Calculations on the recoil ejection of HfF from the surface of fluorinated (-111) surface of monoclinic HfO2 with 18.3 fluorine atoms per square nanometer (collective outward-normal kick to HfF including bridging ligands, 4 Hf-O, 3 Hf-F and 1 F-Hf surface bonds, Hf 2.72 Å below the highest atom, 1.31 nm² cell, 0 K) with r2SCAN molecular dynamics (remark: not checked against measurements; may be off, as the trajectory didn't conserve energy well) yield an outward kinetic energy left to the HfF2O once it has escaped (estimated after a recoil of 22.25 eV) of 1.09 eV.